Calculated properties

| Compound | Symmetry | Functional | Result |
|---|---|---|---|
| orthorhombic TaAlGe | No. 43 | r2SCAN | mean Bader charge (Ta) 0.27 e; mean Bader charge (Al) 0.96 e; mean Bader charge (Ge) -1.23 e |
| topaz-type Al$_{2}$GeO$_{4}$F$_{2}$ | - | r2SCAN | mean Bader charge (Al) 2.62 e; mean Bader charge (Ge) 2.54 e; mean Bader charge (O) -1.49 e; mean Bader charge (F) -0.91 e |
| tetragonal La$_{4}$SnS$_{3}$ | No. 139 | r2SCAN+rVV10 | mean Bader charge (La) 1.57 e; mean Bader charge (Sn) -1.74 e; mean Bader charge (S) -1.52 e |
| tetragonal V$_{2}$Co$_{2}$Pd | No. 127 | r2SCAN | mean Bader charge (V) 1.09 e; mean Bader charge (Co) -0.77 e; mean Bader charge (Pd) -0.64 e |